First-principles data

gas-phase dissociative electron attachment e⁻ + Si(nPr)Cl3 → Si(nPr)Cl2 + Cl⁻ by r2SCAN-D4//ωB97X-D3(BJ) (remark: not checked against measurements) → thermochemical onset at 0 K 1.11 eV
gas-phase dissociative ionization e⁻ + SbHMe2 → SbHMe + CH3⁺ + 2 e⁻ by ωB97M-V//ωB97X-D3(BJ) (remark: not checked against measurements) → thermochemical onset at 0 K 12.19 eV
gas-phase dissociative ionization e⁻ + SiBr(OMe)3 → Si(OMe)3⁺ + Br + 2 e⁻ by r2SCAN-D4//ωB97X-D3(BJ) (remark: not checked against measurements) → thermochemical onset at 0 K 10.54 eV
the gas-phase dissociative electron attachment e⁻ + RhH → Rh⁻ + H by PBE0-D3(BJ)//ωB97X-D3(BJ) (remark: not checked against measurements; an atom's spin-orbit lowering may be too small) → thermochemical onset at 0 K 1.89 eV
the gas-phase ion-pair formation e⁻ + ZrF4(thf) → ZrF4⁻ + THF⁺ + e⁻, thf: tetrahydrofuran by r2SCAN-D4//ωB97X-D3(BJ) (remark: not checked against measurements) → thermochemical onset at 0 K 9.31 eV
gas-phase dissociative electron attachment e⁻ + TiCl2(OEt) → TiCl2 + OEt⁻ by PBE0-D3(BJ)//ωB97X-D3(BJ) (remark: not checked against measurements) → thermochemical onset at 0 K 2.93 eV
reaction NiI(g) + e⁻ → Ni⁺(g) + I⁻(g) + e⁻ by CCSD(T)//ωB97X-D3(BJ) (remark: not checked against measurements) → thermochemical onset at 0 K 7.53 eV
reaction CF3(g) + e⁻ → CF2⁺(g) + F(g) + 2e⁻ by CCSD(T)//ωB97X-D3(BJ) (remark: not checked against measurements) → thermochemical onset at 0 K 14.96 eV
the gas-phase ion-pair formation e⁻ + AlMe(tBu) → AlMe⁺ + tBu⁻ + e⁻ by B2GP-PLYP-D3(BJ)//ωB97X-D3(BJ) (remark: not checked against measurements) → thermochemical onset at 0 K 9.15 eV
reaction Hf(OH)(g) + e⁻ → Hf⁺(g) + OH⁻(g) + e⁻ by r2SCAN-D4//ωB97X-D3(BJ) (remark: not checked against measurements; an atom's spin-orbit lowering may be too small) → thermochemical onset at 0 K 10.56 eV
gas-phase dissociative ionization e⁻ + GeH(NMe2) → Ge(NMe2) + H⁺ + 2 e⁻ by CCSD(T)//ωB97X-D3(BJ) (remark: not checked against measurements) → thermochemical onset at 0 K 16.57 eV
reaction ReCl5(g) + e⁻ → ReCl4⁺(g) + Cl(g) + 2e⁻ by PBE0-D3(BJ)//ωB97X-D3(BJ) (remark: not checked against measurements) → thermochemical onset at 0 K 10.87 eV
gas-phase dissociative electron attachment e⁻ + Te(tBu)F → TeF + tBu⁻ by ωB97M-V//ωB97X-D3(BJ) (remark: not checked against measurements) → thermochemical onset at 0 K 2.23 eV
the gas-phase dissociative ionization e⁻ + Rh(acac)(cod) → Rh(cod)⁺ + acac + 2 e⁻, acac: acetylacetonato, cod: 1,5-cyclooctadiene by ωB97M-V//ωB97X-D3(BJ) (remark: not checked against measurements) → thermochemical onset at 0 K 10.24 eV
dissociative electron attachment to gas-phase WO2F yielding O⁻ and WOF by r2SCAN-D4//ωB97X-D3(BJ) (remark: not checked against measurements) → thermochemical onset at 0 K 5.87 eV
gas-phase dissociative ionization e⁻ + Ge(allyl)Me3 → Ge(allyl)Me2⁺ + CH3 + 2 e⁻ by r2SCAN-D4//ωB97X-D3(BJ) (remark: not checked against measurements) → thermochemical onset at 0 K 9.23 eV
the gas-phase dissociative ionization e⁻ + YCl2Br → YCl2 + Br⁺ + 2 e⁻ by PBE0-D3(BJ)//ωB97X-D3(BJ) (remark: not checked against measurements) → thermochemical onset at 0 K 16.35 eV
formation of a rearranged CH2FCH2⁺ ion via e⁻ + C2H5F → CH2FCH2⁺ + H + 2e⁻ in the gas phase, parent molecule: fluoroethane by CCSD(T)//ωB97X-D3(BJ) → thermochemical onset at 0 K 12.10 eV
dissociative attachment of a free electron to SbFBr2 (gas phase, products SbBr2⁻ and F) by PBE0-D3(BJ)//ωB97X-D3(BJ) (remark: not checked against measurements; a ground state's spin is unsure) → thermochemical onset at 0 K 2.42 eV
gas-phase ion-pair formation e⁻ + InH2(SMe) → InH2⁺ + SMe⁻ + e⁻ by CCSD(T)//ωB97X-D3(BJ) (remark: not checked against measurements) → thermochemical onset at 0 K 8.00 eV
gas-phase dissociative electron attachment e⁻ + ZrF4(SMe2) → ZrF3(SMe2) + F⁻ by B2GP-PLYP-D3(BJ)//ωB97X-D3(BJ) (remark: not checked against measurements) → thermochemical onset at 0 K 3.39 eV
gas-phase dissociative ionization e⁻ + Zr(OMe)3(SMe) → Zr(OMe)2(SMe) + OCH3⁺ (rearranged) + 2 e⁻ by r2SCAN-D4//ωB97X-D3(BJ) (remark: not checked against measurements) → thermochemical onset at 0 K 12.13 eV
dissociative electron attachment to gas-phase AlOBr yielding Br⁻ and AlO by B2GP-PLYP-D3(BJ)//ωB97X-D3(BJ) (remark: not checked against measurements) → thermochemical onset at 0 K 0.63 eV
gas-phase dissociative ionization e⁻ + BMe2(SiCl3) → BMe2⁺ + SiCl3 + 2 e⁻ by r2SCAN-D4//ωB97X-D3(BJ) (remark: not checked against measurements) → thermochemical onset at 0 K 9.62 eV